* wz-AlN:Zn,Ge with 8.33% Zn and 8.33% Ge as percentages of all cation sites, fully relaxed Al40Zn4Ge4N48 supercell, one special quasi-random structure: r²SCAN+rVV10 Bader charge of Al (average) 2.50 e, Bader charge of Zn (average) 1.10 e, Bader charge of Ge (average) 2.07 e, Bader charge of N (average) -2.35 e
* Mg-Hf co-doped h-BN-like Al0.67Sc0.33N (2.08% Mg, 2.08% Hf of cation sites), constrained to be planar, fully relaxed Al30Sc16HfMgN48 supercell, one special quasi-random structure: r²SCAN+rVV10 Bader charge of Al (average) 2.51 e, Bader charge of Sc (average) 1.88 e, Bader charge of Mg (average) 1.70 e, Bader charge of Hf (average) 2.36 e, Bader charge of N (average) -2.28 e
* wurtzite-type Al0.75Sc0.25N with gadolinium substituted on 4.17% of the cation sites, fully relaxed Al34Sc12Gd2N48 supercell, one special quasi-random structure: r²SCAN+rVV10 Bader charge of Al (average) 2.49 e, Bader charge of Sc (average) 1.89 e, Bader charge of Gd (average) 1.86 e, Bader charge of N (average) -2.31 e
* zincblende AlN with 4.17% B cation substitution, fully relaxed Al46B2N48 supercell, one special quasi-random structure: r²SCAN+rVV10 Bader charge of Al (average) 2.49 e, Bader charge of B (average) 2.18 e, Bader charge of N (average) -2.48 e